DFT results

[LDA] rhombohedral GeAs₂Te₄ (R3̄m), antimony replacing germanium (SbGe), 1 out of 4 (remark: doubtful: it includes the strain energy of another functional's geometry): substitution energy E_sub = 0.4 eV
[LDA] rhombohedral Ir₃Ca₂O₈ (R3̄m), sodium replacing calcium (NaCa), 1 out of 4 (remark: doubtful: it includes the strain energy of another functional's geometry): substitution energy E_sub = 3.6 eV
[HSE06] rhombohedral SnB₂TiO₆ (R3̄), bismuth replacing titanium (BiTi), 1 out of 4 (remark: doubtful: the cells may differ in a second way, such as a distortion that only some of them made, so their differences needn't come from the stated change): substitution energy E_sub = 6.6 eV
[HSE06] Sc4RhPd3 (P4/mmm), Ag substituting for Pd (next to 6 Pd and 8 Sc), 1 in 12: substitution energy E_sub = 1.6 eV
[PBEsol] trigonal PtScMg (P31m), cadmium replacing magnesium (CdMg), 1 out of 9: substitution energy E_sub = 0.2 eV
[AM05] tetragonal Zn₄RuSc₂ (P4/nmm), cadmium replacing zinc (CdZn), 1 out of 16 (remark: doubtful: it includes the strain energy of another functional's geometry): substitution energy E_sub = 0.5 eV
[PET-OMAD-S (machine-learned potential)] SrMg2I6, Br substituting for I (next to 2 Mg and 1 Sr) in a sheet, 1 in 18: substitution energy E_sub = -0.5 eV
[r2SCAN] hexagonal SnIrZr (P6̄2c), cadmium replacing tin (CdSn), 1 out of 12 (remark: doubtful): substitution energy E_sub = 0.9 eV
[r2SCAN] YPt2Cu (I4/mmm), Ta substituting for Y, 1 in 8 (remark: doubtful): substitution energy E_sub = 0.7 eV
[LDA] 1T-TiTe2 (P-3m1), Nb substituting for Ti, 1 in 9 (remark: doubtful: it includes the strain energy of another functional's geometry): substitution energy E_sub = 0.9 eV
[HSE06] Ir3Si (I4/mcm), Li substituting for Si, 1 in 8 (remark: doubtful: it includes the strain energy of another functional's geometry): substitution energy E_sub = 2.5 eV
[r2SCAN] orthorhombic In₃Pd₁₃ (Amm2), zinc replacing indium (ZnIn) (next to 1 In and 11 Pd), 1 out of 6: substitution energy E_sub = 0.6 eV
[PET-OMat-S (machine-learned potential)] orthorhombic WHfSi (Pnma), arsenic replacing silicon (AsSi), 1 out of 8: substitution energy E_sub = 0.4 eV
[PBEsol] 15R-silicon carbide (R3m), tellurium replacing silicon (TeSi) (site 4 of 5), 1 out of 35: substitution energy E_sub = 6.9 eV
[AM05] monoclinic AgScP₂O₇ (C2), silicon replacing phosphorus (SiP), 1 out of 6 (remark: doubtful: it includes the strain energy of another functional's geometry): substitution energy E_sub = -0.1 eV
[r2SCAN] CoPtPdCu (P4mm), Ni substituting for Co, 1 in 8: substitution energy E_sub = 0.0 eV
[r2SCAN] tetragonal AlGa₃Cu₄Sc₂ (P4̄m2), iron replacing aluminum (FeAl), 1 out of 4: substitution energy E_sub = 1.5 eV
[HSE06] delta-Al₃Pd₂ (P3̄m1), lead replacing aluminum (PbAl) (11-fold site), 1 out of 27: substitution energy E_sub = 1.6 eV
[LDA] trigonal Zn₄HgMg₃Te₈ (P3m1), indium replacing zinc (InZn) (site 1 of 4), 1 out of 12 (remark: doubtful: it includes the strain energy of another functional's geometry): substitution energy E_sub = 0.8 eV
[r²SCAN+SOC] Ti5Rh3 (P4/mmm), Hf substituting for Ti (site 1 of 3), 1 in 20 (remark: doubtful: it includes the strain energy of another functional's geometry): substitution energy E_sub = 0.0 eV
[PET-MAD-S 1.6 (machine-learned potential)] orthorhombic Au₂Y₇Te₂ (Imm2), silver replacing gold (AgAu), 1 out of 6: substitution energy E_sub = 1.4 eV
[r2SCAN] Sn4S6SeTe (Cm), Sb substituting for Sn (next to 5 S and 1 Te), 1 in 8: substitution energy E_sub = 1.0 eV
[MACE-MPA-0 (machine-learned potential)] pyrite-type SnO2 (Pa-3), P substituting for O, 1 in 16: substitution energy E_sub = 5.6 eV
[r²SCAN+SOC] Ag2S3 (Fdd2), Cu substituting for Ag, 1 in 12: substitution energy E_sub = -0.2 eV
[LDA] tetragonal SnPb₇S₈ (I4/mmm), silver replacing lead (AgPb) (site 1 of 2), 1 out of 14 (remark: doubtful: it includes the strain energy of another functional's geometry): substitution energy E_sub = 1.3 eV
[PET-OMat-S+D3(BJ) (machine-learned potential)] SrGd2O4 (Fd-3m), K substituting for Sr, 1 in 4: substitution energy E_sub = 3.6 eV
[r2SCAN] hexagonal Ga₆Pt₄Ca (P6̄m2), palladium replacing platinum (PdPt) (10-fold site), 1 out of 12: substitution energy E_sub = 0.4 eV
[vdW-DF-C09] trigonal PtZr₂HfTe₈ (P3m1), bismuth replacing tellurium (BiTe) (site 3 of 8), 1 out of 32 (remark: doubtful: it includes the strain energy of another functional's geometry): substitution energy E_sub = 1.5 eV
[r2SCAN] monoclinic Pt₂Rh₂Ti₃ (C2/m), zinc replacing platinum (ZnPt), 1 out of 8: substitution energy E_sub = 1.1 eV
[PBEsol] Hf2Sn2S7Se (Pm), Bi substituting for Sn (next to 4 S and 2 Se), 1 in 4 (remark: doubtful: it includes the strain energy of another functional's geometry): substitution energy E_sub = 0.5 eV
[AM05] hexagonal Ir₃Ti (P6₃/mmc), niobium replacing titanium (NbTi), 1 out of 6 (remark: doubtful: it includes the strain energy of another functional's geometry): substitution energy E_sub = 0.3 eV
[PET-MAD-S 1.6 (machine-learned potential)] RuO2 (P42/mnm), Pd substituting for Ru, 1 in 8: substitution energy E_sub = 2.0 eV